Computed values

Al substituting for Ge in the amorphous Ti0.50(Si,Ge)0.50 contact film on Si0.5Ge0.5 (site 15 with 6 Ti, 1 Ge and 1 Si neighbors, wide sample 3)
functional: HSE06 with spin–orbit coupling
ΔE_seg (bulk reference): -0.2 eV
ΦBn shift: 0.001 eV